Calculated properties

[r2SCAN+rVV10] trigonal silica(101̄0) with a sodium azide (011̄2) overlayer: shortest distance across = 1.78 Å
[r2SCAN+rVV10] lanthanum gallate (100) with an aluminum(110) overlayer: shortest distance across = 1.76 Å, interface dipole = 0.0536 eV
[r2SCAN+rVV10] magnesium bismuthate (101) with a monoclinic molybdenum dioxide (101̄) overlayer: shortest distance across = 1.68 Å, interface dipole = 0.234 eV
[r2SCAN+rVV10] BaAu₂P₄(001) with a gadolinium antimonide (100) overlayer: shortest distance across = 2.60 Å
[r2SCAN+rVV10] P63/mmc Ti2GaN(0001) on Fm-3m Na2O(111): shortest distance across = 3.17 Å, interface dipole = 2.14 eV
[r2SCAN+rVV10] BaAgP(0001) with a zirconium disilicide (001) overlayer, coincidence cell 2: shortest distance across = 3.16 Å, interface dipole = 2.66 eV
[r2SCAN+rVV10] GST124(0001) with a Pt₃Ge₂(001) overlayer: shortest distance across = 2.73 Å, interface dipole = 0.460 eV
[r2SCAN+rVV10] cobalt chromite (110) with a lead(110) overlayer: shortest distance across = 2.36 Å, interface dipole = -0.800 eV
[r2SCAN+rVV10] RbSmS₂(0001) with a Ta₃Al₂C(100) overlayer: shortest distance across = 2.28 Å, interface dipole = 3.26 eV
[r2SCAN+rVV10] magnesium cyanamide (011̄2) with a rhodium(100) overlayer: shortest distance across = 2.15 Å, interface dipole = 1.50 eV
[r2SCAN+rVV10] molybdenum diselenide (0001) with a silica(100) (P4₃2₁2) overlayer: shortest distance across = 2.39 Å
[r2SCAN+rVV10] gadolinium tantalate (111̄) with a titanium carbide (100) overlayer: shortest distance across = 2.02 Å, interface dipole = 0.160 eV
[r2SCAN+rVV10] Pd₁₆S₇(110) with a titanium(0001) overlayer: shortest distance across = 2.32 Å
[r2SCAN+rVV10] arsenic telluride (100) with a gold(111) overlayer: shortest distance across = 2.68 Å, interface dipole = 0.906 eV
[r2SCAN+rVV10] Cmcm Y3Ge4(001) on Pnma CaTiO3(001): shortest distance across = 2.11 Å, interface dipole = -0.729 eV
[r2SCAN+rVV10] gallium arsenide (110) with a molybdenum(110) overlayer: shortest distance across = 2.48 Å, interface dipole = 0.167 eV